Q: What does r2SCAN+rVV10 on rev-vdW-DF2 geometries give for an ordered monolayer of the amine C12H27N (R-NH2 → RNH2*, R = dodecyl) on unfunctionalized AlN(101̄0) (remark: this kind of calculation missed its lab check; at one density or more, protons moved, so the layer isn't quite the equation's product)?
A: The packing density with the lowest energy per molecule (out of 2.59, 3.24 and 4.32) is 2.59 molecules/nm².

Task: estimate the BEEF-vdW on rev-vdW-DF2 geometries result for an ordered monolayer of the phosphonic acid C18H39O3P (R-PO(OH)2 → RPO3H* + H*, R = octadecyl, H* on a surface anion) on bare tetragonal SrTiO3(001), TiO2-ended (remark: this kind of calculation missed its lab check).
Answer: packing density with the lowest energy per molecule (out of 2.2, 3.3 and 4.95) 3.30 molecules/nm²

Q: What does BEEF-vdW on rev-vdW-DF2 geometries give for an ordered monolayer of the alcohol C18H38O (R-OH → RO* + H*, R = octadecyl, H* on a surface anion) on bare β-Ga2O3(010) (remark: this kind of calculation missed its lab check; at one density or more, includes a rearrangement of the surface)?
A: The packing density with the lowest energy per molecule (out of 1.46, 2.91 and 4.37) is 1.46 molecules/nm².

Task: estimate the optB88-vdW on rev-vdW-DF2 geometries result for an ordered monolayer of the amine C6H7N (R-NH2 → RNH2*, R = phenyl) on bare rutile TiO2(110) (remark: this kind of calculation missed its lab check; sensitive to the slab's thickness; at one density or more, not every molecule is bonded to the surface).
Answer: packing density with the lowest energy per molecule (out of 2.61, 3.49 and 5.23) 2.61 molecules/nm²

Task: estimate the optB88-vdW on rev-vdW-DF2 geometries result for an ordered monolayer of the carboxylic acid C12H24O3 (R-COOH → RCOO* + ½ H2, R = 11-hydroxyundecyl) on bare Ir(111) (remark: this kind of calculation missed its lab check).
Answer: packing density with the lowest energy per molecule (out of 3.93, 4.49 and 5.24) 4.49 molecules/nm²

Q: What does r2SCAN+rVV10 on rev-vdW-DF2 geometries give for an ordered monolayer of the amine C8H19N (R-NH2 → RNH2*, R = octyl) on bare WC(0001), ending in W (remark: this kind of calculation missed its lab check)?
A: The packing density with the lowest energy per molecule (out of 3.9, 4.55 and 5.47) is 3.90 molecules/nm².

Q: What does optB88-vdW on rev-vdW-DF2 geometries give for an ordered monolayer of the phosphonic acid C12H11O3P (R-PO(OH)2 → RPO3H* + ½ H2, R = biphenyl-4-yl) on pristine Co(0001) (remark: this kind of calculation missed its lab check)?
A: The packing density with the lowest energy per molecule (out of 3.17, 3.81 and 4.76) is 3.17 molecules/nm².

Task: estimate the rev-vdW-DF2 result for an ordered monolayer of the thiol C7H8S (R-SH → RS* + ½ H2, R = benzyl) on pristine Ta(110) (remark: this kind of calculation missed its lab check; at one density or more, a packing with broken molecules is lower, so the layer may not last; at one density or more, a ring has leant over, and binds through its carbons).
Answer: packing density with the lowest energy per molecule (out of 3.72, 4.35 and 5.21) 3.72 molecules/nm²